First-principles data

GePb2S4 in P2_1/c; r2SCAN+rVV10; number of 3p electrons per sulfur atom in filled states: 4.6; occupied S 3p band center relative to the valence band maximum: -2.09 eV
Ra2RhNbO6 in Fm-3m; r2SCAN; number of 4d electrons per rhodium atom in filled states: 7.3; occupied Rh 4d band center relative to the valence band maximum: -2.45 eV; number of 4d electrons per niobium atom in filled states: 2.7; occupied Nb 4d band center relative to the valence band maximum: -4.43 eV; number of 2p electrons per oxygen atom in filled states: 5.1; occupied O 2p band center relative to the valence band maximum: -3.17 eV
C22H22N2O6 in P-1; r2SCAN+rVV10; number of 2p electrons per nitrogen atom in filled states: 3.6; occupied N 2p band center relative to the valence band maximum: -5.19 eV
AgLa2Zn7 in P-4m2; r2SCAN; number of 5d electrons per lanthanum atom in filled states: 2.8; band center ε_5d − EF of occupied La states: -1.85 eV; number of 4f electrons per lanthanum atom in filled states: 0.2; band center ε_4f − EF of occupied La states: -1.38 eV; number of 4d electrons per silver atom in filled states: 9.8; band center ε_4d − EF of occupied Ag states: -5.16 eV
S4Sr2U in Pbam; r2SCAN+rVV10; number of 6d electrons per uranium atom in filled states: 2.3; number of 5f electrons per uranium atom in filled states: 2.9; occupied U 5f band center relative to the valence band maximum: -0.95 eV; number of 3p electrons per sulfur atom in filled states: 4.9; occupied S 3p band center relative to the valence band maximum: -2.93 eV
C3HgKN3S3 in P2_1/m; r2SCAN; number of 3p electrons per potassium atom in filled states: 6.0; occupied K 3p band center relative to the valence band maximum: -11.76 eV; number of 5d electrons per mercury atom in filled states: 9.9; occupied Hg 5d band center relative to the valence band maximum: -6.18 eV; number of 2p electrons per carbon atom in filled states: 2.2; occupied C 2p band center relative to the valence band maximum: -3.88 eV
C8H14Cu2N6O5 in C2/c; r2SCAN+rVV10; number of 2p electrons per nitrogen atom in filled states: 3.9; occupied N 2p band center relative to the valence band maximum: -4.63 eV; number of 1s electrons per hydrogen atom in filled states: 0.6; occupied H 1s band center relative to the valence band maximum: -6.24 eV
Ga2Sc3 in P4/mbm; r2SCAN; number of 3d electrons per scandium atom in filled states: 1.7; band center ε_3d − EF of occupied Sc states: -1.15 eV; number of 4s electrons per gallium atom in filled states: 1.2; band center ε_4s − EF of occupied Ga states: -6.34 eV; number of 4p electrons per gallium atom in filled states: 2.7; band center ε_4p − EF of occupied Ga states: -1.88 eV
C6ClLa2N6O6Rb in P6_3/m; r2SCAN; number of 2p electrons per carbon atom in filled states: 1.7; occupied C 2p band center relative to the valence band maximum: -5.97 eV; number of 2p electrons per oxygen atom in filled states: 4.7; occupied O 2p band center relative to the valence band maximum: -2.79 eV; number of 2p electrons per nitrogen atom in filled states: 3.8; occupied N 2p band center relative to the valence band maximum: -3.15 eV
La3P4Pd4 in Immm; r2SCAN; number of 5d electrons per lanthanum atom in filled states: 2.1; band center ε_5d − EF of occupied La states: -2.82 eV; number of 4f electrons per lanthanum atom in filled states: 0.2; band center ε_4f − EF of occupied La states: -2.25 eV; number of 4d electrons per palladium atom in filled states: 9.2; band center ε_4d − EF of occupied Pd states: -3.58 eV
La3Ni6Zn5 in Immm; r2SCAN; number of 5d electrons per lanthanum atom in filled states: 2.8; band center ε_5d − EF of occupied La states: -2.56 eV; number of 4f electrons per lanthanum atom in filled states: 0.2; band center ε_4f − EF of occupied La states: -1.64 eV; number of 3d electrons per nickel atom in filled states: 8.9; band center ε_3d − EF of occupied Ni states: -1.79 eV
Ni3Pt3Sc2 in Pmmm; r2SCAN; number of 3d electrons per scandium atom in filled states: 2.0; band center ε_3d − EF of occupied Sc states: -2.91 eV; number of 3d electrons per nickel atom in filled states: 8.8; band center ε_3d − EF of occupied Ni states: -1.67 eV; number of 5d electrons per platinum atom in filled states: 9.0; band center ε_5d − EF of occupied Pt states: -3.70 eV
KBiSnI6 in P312; r2SCAN+rVV10; number of 3p electrons per potassium atom in filled states: 6.0; occupied K 3p band center relative to the valence band maximum: -13.40 eV; number of 6s electrons per bismuth atom in filled states: 2.0; occupied Bi 6s band center relative to the valence band maximum: -10.61 eV; number of 6p electrons per bismuth atom in filled states: 2.3; number of 5s electrons per tin atom in filled states: 2.0
Al3Hf3NiSi2 in P-62m; r2SCAN; number of 5d electrons per hafnium atom in filled states: 3.3; band center ε_5d − EF of occupied Hf states: -2.73 eV; number of 3d electrons per nickel atom in filled states: 8.9; band center ε_3d − EF of occupied Ni states: -2.63 eV; number of 3p electrons per aluminum atom in filled states: 2.3; band center ε_3p − EF of occupied Al states: -4.14 eV
NiPdZnGa in F-43m; r2SCAN; number of 3d electrons per nickel atom in filled states: 9.0; band center ε_3d − EF of occupied Ni states: -1.76 eV; number of 4d electrons per palladium atom in filled states: 9.4; band center ε_4d − EF of occupied Pd states: -3.91 eV; number of 3d electrons per zinc atom in filled states: 10; band center ε_3d − EF of occupied Zn states: -7.70 eV
ZnSeO4 in Pmn21; r2SCAN; number of 3d electrons per zinc atom in filled states: 10; occupied Zn 3d band center relative to the valence band maximum: -3.92 eV; number of 4p electrons per selenium atom in filled states: 1.4; occupied Se 4p band center relative to the valence band maximum: -5.45 eV; number of 2p electrons per oxygen atom in filled states: 5.0; occupied O 2p band center relative to the valence band maximum: -2.44 eV
Al2Ir2La in P4/nmm; r2SCAN; number of 5d electrons per lanthanum atom in filled states: 2.0; band center ε_5d − EF of occupied La states: -3.00 eV; number of 4f electrons per lanthanum atom in filled states: 0.2; band center ε_4f − EF of occupied La states: -2.18 eV; number of 5d electrons per iridium atom in filled states: 8.2; band center ε_5d − EF of occupied Ir states: -2.80 eV
AsCs2F6Tl in Fm-3m; r2SCAN; number of 5p electrons per cesium atom in filled states: 5.9; occupied Cs 5p band center relative to the valence band maximum: -8.39 eV; number of 6s electrons per thallium atom in filled states: 1.8; occupied Tl 6s band center relative to the valence band maximum: -3.94 eV; number of 6p electrons per thallium atom in filled states: 0.5; occupied Tl 6p band center relative to the valence band maximum: -5.43 eV
Cl6CrCs2Na in Fm-3m; r2SCAN+U+rVV10; number of 5p electrons per cesium atom in filled states: 6.0; occupied Cs 5p band center relative to the valence band maximum: -5.73 eV; number of 3d electrons per chromium atom in filled states: 4.4; occupied Cr 3d band center relative to the valence band maximum: -1.85 eV; number of 3p electrons per chlorine atom in filled states: 5.6; occupied Cl 3p band center relative to the valence band maximum: -1.33 eV
BaO9TeW2 in P2_1; r2SCAN; number of 5p electrons per tellurium atom in filled states: 1.8; occupied Te 5p band center relative to the valence band maximum: -3.94 eV; number of 2p electrons per oxygen atom in filled states: 4.9; occupied O 2p band center relative to the valence band maximum: -2.33 eV
Al3MoZr4 in P4/mmm; r2SCAN; number of 4d electrons per zirconium atom in filled states: 3.2; band center ε_4d − EF of occupied Zr states: -1.89 eV; number of 4d electrons per molybdenum atom in filled states: 5.4; band center ε_4d − EF of occupied Mo states: -1.51 eV; number of 3p electrons per aluminum atom in filled states: 2.2; band center ε_3p − EF of occupied Al states: -2.65 eV
CaGa5Pd2 in Immm; r2SCAN; number of 4d electrons per palladium atom in filled states: 9.3; band center ε_4d − EF of occupied Pd states: -3.89 eV; number of 4s electrons per gallium atom in filled states: 1.1; band center ε_4s − EF of occupied Ga states: -6.46 eV; number of 4p electrons per gallium atom in filled states: 2.2; band center ε_4p − EF of occupied Ga states: -3.62 eV
Au4MgSnZn2 in R-3m; r2SCAN; number of 5p electrons per tin atom in filled states: 3.0; band center ε_5p − EF of occupied Sn states: -3.48 eV
GdPt3 in Pm-3m; r2SCAN; number of 5d electrons per gadolinium atom in filled states: 2.3; band center ε_5d − EF of occupied Gd states: -3.41 eV; number of 4f electrons per gadolinium atom in filled states: 7.1; band center ε_4f − EF of occupied Gd states: -4.05 eV; number of 5d electrons per platinum atom in filled states: 9.0; band center ε_5d − EF of occupied Pt states: -2.94 eV
AsBiSc4Te2 in P2/m; r2SCAN; number of 4s electrons per arsenic atom in filled states: 1.6; band center ε_4s − EF of occupied As states: -11.54 eV; number of 4p electrons per arsenic atom in filled states: 4.1; band center ε_4p − EF of occupied As states: -3.48 eV; number of 5s electrons per tellurium atom in filled states: 1.7; band center ε_5s − EF of occupied Te states: -12.47 eV
LaTaON2 (lanthanum tantalum oxynitride) in P2_1/c; r2SCAN; number of 5d electrons per lanthanum atom in filled states: 1.2; occupied La 5d band center relative to the valence band maximum: -3.14 eV; number of 4f electrons per lanthanum atom in filled states: 0.2; occupied La 4f band center relative to the valence band maximum: -2.03 eV; number of 5d electrons per tantalum atom in filled states: 2.5; occupied Ta 5d band center relative to the valence band maximum: -3.87 eV
GaMoTa in I4mm; r2SCAN; number of 5d electrons per tantalum atom in filled states: 3.9; band center ε_5d − EF of occupied Ta states: -2.39 eV; number of 4d electrons per molybdenum atom in filled states: 5.4; band center ε_4d − EF of occupied Mo states: -2.17 eV; number of 4s electrons per gallium atom in filled states: 1.1; band center ε_4s − EF of occupied Ga states: -7.30 eV
Na2BaAl4Si4O16 in Iba2; r2SCAN; number of 5p electrons per barium atom in filled states: 5.9; occupied Ba 5p band center relative to the valence band maximum: -9.70 eV; number of 3p electrons per aluminum atom in filled states: 0.7; occupied Al 3p band center relative to the valence band maximum: -3.33 eV; number of 3p electrons per silicon atom in filled states: 0.9; occupied Si 3p band center relative to the valence band maximum: -3.78 eV
IrMoO6 in P2_1/c; r2SCAN; number of 5d electrons per iridium atom in filled states: 6.0; band center ε_5d − EF of occupied Ir states: -5.64 eV; number of 4d electrons per molybdenum atom in filled states: 3.4; band center ε_4d − EF of occupied Mo states: -5.13 eV; number of 2p electrons per oxygen atom in filled states: 4.7; band center ε_2p − EF of occupied O states: -3.72 eV
BaIn2Pt2 in C2/c; r2SCAN; number of 5p electrons per barium atom in filled states: 6.0; band center ε_5p − EF of occupied Ba states: -13.77 eV; number of 5d electrons per platinum atom in filled states: 9.2; band center ε_5d − EF of occupied Pt states: -3.14 eV; number of 5s electrons per indium atom in filled states: 1.3; band center ε_5s − EF of occupied In states: -5.79 eV
Ca2LaO6Ru in Pc; r2SCAN; number of 2p electrons per oxygen atom in filled states: 5.0; occupied O 2p band center relative to the valence band maximum: -2.41 eV
BaO10Si3Y2 in P2_1/m; r2SCAN; number of 2p electrons per oxygen atom in filled states: 5.1; occupied O 2p band center relative to the valence band maximum: -2.27 eV